First-principles data

According to GGA-PBE, a Ta-on-vanadium substitution in C15 ZrV₂ (1 in every 16 substituted) has a substitution energy of 0.03 eV.
According to r2SCAN+D3(BJ), a Te-on-Se substitution (site 2 of 2) in WSSe [P6̄m2] (1 in every 16 substituted) has a substitution energy of 1.04 eV.
At the RPBE level, a Sb-on-Pb substitution (site 2 of 2) in Pb₃SnTe₄ [P4/mmm] (1 in every 12 substituted) (remark: doubtful: it includes the strain energy of another functional's geometry) shows a substitution energy of 1.40 eV.
At the PET-OMat-S (machine-learned potential) level, a Si-on-P substitution in beta-BaZrP₂O₈ (1 in every 6 substituted) shows a substitution energy of 0.67 eV.